First-principles data

[r2SCAN+rVV10] orthorhombic CrSAt [Pmmn]: electron effective mass m* (in-plane) = 0.52 m₀, electron density-of-states effective mass = 2.5 m₀, conduction-band effective DOS at 300 K = 9.9e+19 cm^-3, E(next same-spin CB) − E(lowest CB) = 0.00 eV, opposite-spin CB edge relative to the overall CB minimum = 1.12 eV, hole mass = 0.61 m₀